NiTiSi3 (#65) by PET-OMat-S (machine-learned potential) → shear modulus (Hill average) 72.72 GPa, Young's modulus (Hill average) 186.8 GPa, Poisson's ratio (Hill average) 0.284, longitudinal speed of sound in a polycrystal 7.383 km/s, transverse speed of sound in a polycrystal 4.054 km/s, elastic Debye temperature 554.0 K
Ni2CuIO6 (#146) by r²SCAN (remark: doubtful) → shear modulus (Hill average) 36.33 GPa, Young's modulus (Hill average) 101.4 GPa, elastic constant C11 255.0 GPa, elastic constant C12 145.1 GPa, elastic constant C13 110.2 GPa, elastic constant C33 228.8 GPa
Ag3SnTe4 (Pmn21) by SevenNet-l3i5 (machine-learned potential) → shear modulus (Hill average) 9.32 GPa, Young's modulus (Hill average) 25.74 GPa, Poisson's ratio (Hill average) 0.381, longitudinal speed of sound in a polycrystal 2.882 km/s, transverse speed of sound in a polycrystal 1.265 km/s, elastic Debye temperature 131.3 K
GaNb4C2 (#166) by PET-MAD-S 1.6 (machine-learned potential) → shear modulus (Hill average) 84.90 GPa, Young's modulus (Hill average) 220.2 GPa, elastic constant C11 319.1 GPa, elastic constant C12 101.6 GPa, elastic constant C13 117.6 GPa, elastic constant C33 313.4 GPa
Ni4PdPt3 (#99) by PBEsol → shear modulus (Hill average) 96.59 GPa, Young's modulus (Hill average) 255.7 GPa, elastic constant C11 389.2 GPa, elastic constant C12 156.0 GPa, elastic constant C13 201.2 GPa, elastic constant C33 288.9 GPa
Ni2Cu2RhAl (#44) by PET-OMat-S (machine-learned potential) → shear modulus (Hill average) 50.80 GPa, Young's modulus (Hill average) 138.5 GPa, Poisson's ratio (Hill average) 0.363, longitudinal speed of sound in a polycrystal 5.315 km/s, transverse speed of sound in a polycrystal 2.462 km/s, elastic Debye temperature 357.0 K
GaMnCo2 (#123), starting from P4/mmm structure 2 by SevenNet-l3i5 (machine-learned potential) (remark: doubtful: it relaxed to a cell whose proportions differ from the given one's by over 8%) → shear modulus (Hill average) 49.66 GPa, Young's modulus (Hill average) 130.3 GPa, elastic constant C11 186.9 GPa, elastic constant C12 49.10 GPa, elastic constant C13 109.0 GPa, elastic constant C33 128.3 GPa
Al2In3P4As (#44) by PET-OMat-S (machine-learned potential) → shear modulus (Hill average) 35.35 GPa, Young's modulus (Hill average) 89.76 GPa, Poisson's ratio (Hill average) 0.270, Vickers hardness (empirical estimate) 5.337 GPa, longitudinal speed of sound in a polycrystal 5.269 km/s, transverse speed of sound in a polycrystal 2.958 km/s
CdHg2S2Se (Cmc21) by Stillinger-Weber (force field) → shear modulus (Hill average) 26.76 GPa, Young's modulus (Hill average) 70.11 GPa, Poisson's ratio (Hill average) 0.310, longitudinal speed of sound in a polycrystal 3.726 km/s, transverse speed of sound in a polycrystal 1.955 km/s, elastic Debye temperature 219.9 K
ZrCu2BeS4 (#40) by PET-MAD-S 1.6 (machine-learned potential) → shear modulus (Hill average) 33.75 GPa, Young's modulus (Hill average) 89.94 GPa, highest zone-centre vibration of the computed cell 555.8 cm⁻¹, energy relative to the I-42m order -27.96 meV/atom, Poisson's ratio (Hill average) 0.332, longitudinal speed of sound in a polycrystal 5.700 km/s
La2Cr2C3 (C2/m) by SevenNet-l3i5 (machine-learned potential) → shear modulus (Hill average) 31.32 GPa, Young's modulus (Hill average) 86.10 GPa, Poisson's ratio (Hill average) 0.374, longitudinal speed of sound in a polycrystal 4.915 km/s, transverse speed of sound in a polycrystal 2.202 km/s, elastic Debye temperature 297.6 K
Zr6SiAs2 (P-62m), on the lattice of Zr6SiSb2 by PET-OMAD-S (machine-learned potential) → shear modulus (Hill average) 49.60 GPa, Young's modulus (Hill average) 124.7 GPa, elastic constant C11 152.5 GPa, elastic constant C12 54.54 GPa, elastic constant C13 58.92 GPa, elastic constant C33 123.5 GPa
GaBPAs (#25) by PET-OMat-S (machine-learned potential) → shear modulus (Hill average) 64.53 GPa, Young's modulus (Hill average) 158.9 GPa, Poisson's ratio (Hill average) 0.231, Vickers hardness (empirical estimate) 9.744 GPa, longitudinal speed of sound in a polycrystal 6.394 km/s, transverse speed of sound in a polycrystal 3.782 km/s
Bi3ScSb2S9 (#156) by MACE-MPA-0+D3(BJ) (machine-learned potential) → shear modulus (Hill average) 16.72 GPa, Young's modulus (Hill average) 43.45 GPa, elastic constant C11 77.81 GPa, elastic constant C12 30.23 GPa, elastic constant C13 21.61 GPa, elastic constant C33 41.44 GPa
CaSmPd2As2 (P-3m1) by PET-OMat-S (machine-learned potential) → shear modulus (Hill average) 26.86 GPa, Young's modulus (Hill average) 72.21 GPa, elastic constant C11 150.5 GPa, elastic constant C12 103.9 GPa, elastic constant C13 44.00 GPa, elastic constant C33 80.89 GPa
Pd4AgAu2 (C2), C2 order by EAM (force field) → shear modulus (Hill average) 39.16 GPa, Young's modulus (Hill average) 109.2 GPa, highest zone-centre vibration of the computed cell 190.0 cm⁻¹, energy relative to the C2/c order -1.164 meV/atom, Poisson's ratio (Hill average) 0.394, longitudinal speed of sound in a polycrystal 3.981 km/s